Ce$_{2}$Pd$_{3}$Ge$_{5}$ (Ibam)
functional: DFT (r2SCAN)
density of states at the Fermi energy: 0.42 per eV per atom

Sr$_{2}$Ga$_{3}$Al$_{4}$Sn (P-4m2)
functional: DFT (r2SCAN)
density of states at the Fermi energy: 0.22 per eV per atom

Cr2NiPd8 (C2/m)
functional: DFT (r2SCAN)
density of states at the Fermi energy: 0.87 per eV per atom

ScPd$_{3}$Zn$_{2}$ (Cmmm)
functional: DFT (r2SCAN)
density of states at the Fermi energy: 0.26 per eV per atom

RhSb (Pnma)
functional: DFT (r2SCAN)
density of states at the Fermi energy: 0.37 per eV per atom

LaRh$_{3}$Ga$_{2}$ (P6/mmm)
functional: DFT (r2SCAN)
density of states at the Fermi energy: 0.53 per eV per atom

Cr3S4 (Fd-3m)
functional: DFT (r2SCAN)
density of states at the Fermi energy: 0.34 per eV per atom

HfZr3Sn2N2 (P3m1)
functional: DFT (r2SCAN)
density of states at the Fermi energy: 0.42 per eV per atom

HfNbAg (P4/nmm)
functional: DFT (r2SCAN)
density of states at the Fermi energy: 0.78 per eV per atom

RbIn2UBr8 (rubidium indium uranium bromide) (No. 10)
functional: r2SCAN+rVV10
density of states at the Fermi energy: 0.35 per eV per atom

Y$_{2}$Ag$_{2}$Sn$_{3}$ (Cmcm)
functional: DFT (r2SCAN)
density of states at the Fermi energy: 0.27 per eV per atom

NiPd$_{3}$As$_{8}$ (R-3)
functional: DFT (r2SCAN)
density of states at the Fermi energy: 0.17 per eV per atom

Mg$_{2}$Au$_{4}$InSn (R-3m)
functional: DFT (r2SCAN)
density of states at the Fermi energy: 0.27 per eV per atom

Pd2Al13 (P-1)
functional: DFT (r2SCAN)
density of states at the Fermi energy: 0.33 per eV per atom

Pt2Mo-type VNi$_{2}$
functional: DFT (r2SCAN)
density of states at the Fermi energy: 0.82 per eV per atom

PtRh$_{2}$Te$_{6}$ (P-31m)
functional: r2SCAN+rVV10
density of states at the Fermi energy: 0.37 per eV per atom